Simulation summary

When CoKF₄ (Cmc2₁, No. 36) is calculated with r2SCAN+U, the mean atomic volume is 14 A^3/atom.

We ran r2SCAN meta-GGA on Ga₅RhU (P4/mmm, No. 123) and found that its net magnetization is 0.0 Bohr magnetons per atom.

We ran r2SCAN+rVV10 on Li₅NI₂ (Immm, No. 71) and found that its bulk modulus B_0 is 26 GPa.

We ran r2SCAN meta-GGA on Pd₂Cu₅O₈ (C2/m, No. 12) and found that its formation energy from the elements is -0.6 eV per atom.